Calculated properties

Hf$_2$ZrS$_4$Se$_2$ (space group P3m1, no. 156)
functional: LDA
average volume per atom: 22 Å³ per atom

Ca$_2$SF$_2$ (space group I4/mmm, no. 139)
functional: HSE
average volume per atom: 17 Å³ per atom